DFT results

According to HSE06+D3(BJ), VW₂Se₄Te₂ (#156) (-2% (0001) biaxial strain) has a net magnetic moment of 0.11 μB/atom.

At the vdW-DF2 level, Cr2PdTe6 (P-31m) (at 2 GPa) shows a net magnetic moment of 0.56 μB/atom.

According to r2SCAN-L, FeCo2Pd (P4/mmm) (on the lattice of FeCo2Ni) has a net magnetic moment of 1.57 μB/atom.

At the DFT (LDA) level, CrIr7 (Fm-3m) shows a net magnetic moment of 0.10 μB/atom.

When CoVSb (C1b, F-43m) is measured, the saturation moment per atom is 0.06 μB (annealed at 850 C, weak itinerant ferromagnet, static magnetization). At the DFT (LDA) level, CoVSb (#216) (parallel spin configuration) shows a net magnetic moment of 0.32 μB/atom.

At the DFT-HSE06 level, Mn₂Ir₇ (#162) (remark: not the ground state) shows a net magnetic moment of 0.76 μB/atom.

According to DFT-HSE06, VCaRbI₂Cl₄ (#5) (ferromagnetic (001) sheets with alternating magnetization) has a net magnetic moment of 0.00 μB/atom.

At the SOGGA level, Pd₃Pt₁₂Co (#123) shows a net magnetic moment of 0.25 μB/atom.

At the r2SCAN+rVV10 level, C₆H₁₈Cr₂N₁₂ (#148) (pressure: 1 GPa) shows a net magnetic moment of 0.16 μB/atom.

At the rVV10 level, IrMnO₄ (#4) (same cell size and shape as MnCoO₄) shows a net magnetic moment of 0.35 μB/atom.

At the DFT-HSE06 level, Pt₂Ni₃Co₅ (#38) shows a net magnetic moment of 1.32 μB/atom.

At the PBEsol+U level, BaAl2V2O8 (P-3) shows a net magnetic moment of 0.15 μB/atom.

At the DFT (LDA) level, WV3O8 (Cmmm) (+2% biaxial strain in the (001) plane) shows a net magnetic moment of 0.39 μB/atom.

At the DFT-HSE06 level, CuZnGa₂In₂O₈ (#6) (-1% uniaxial strain parallel to [010]) shows a net magnetic moment of 0.07 μB/atom.

As measured, FeNi3 (Cu3Au type, Pm-3m) has a saturation moment per atom of 1.2 μB (ordered, approximate). According to PBEsol+SOC, FeNi₃ (#47) has a net magnetic moment of 1.11 μB/atom.

At the mTASK level, CrCl₆ (#162) shows a net magnetic moment of 0.00 μB/atom.

At the DFT-PBEsol level, Ir₂MnLa₂ (#12) shows a net magnetic moment of 0.00 μB/atom.

According to r2SCAN+rVV10, NbCrBa₂O₆ (#225) (+0.8% uniaxial strain parallel to [111]) (remark: not the ground state) has a net magnetic moment of 0.30 μB/atom.

At the DFT-r2SCAN level, PuIn3 (P4/mmm) (+2.4% biaxial strain in the (001) plane, other dimensions held) (remark: not the ground state) shows a net magnetic moment of 0.00 μB/atom.

At the DFT-PBEsol level, TaMnIr2 (Pmmm) (at 6 GPa) (remark: not the ground state) shows a net magnetic moment of 0.00 μB/atom.

At the MS-PBEl level, ordered Mg₀.₅Cd₀.₅CoNiIn (#115) (pressure: 6 GPa) shows a net magnetic moment of 0.33 μB/atom.

According to DFT-PBEsol, Mn₂YP₂ (#139) has a net magnetic moment of 0.29 μB/atom.

According to B1WC, ReCaF₆ (#148) has a net magnetic moment of 0.38 μB/atom.

According to DFT (LDA), PdCoFe₁₀ (#12) (+2% uniaxial strain parallel to [010]) has a net magnetic moment of 2.32 μB/atom.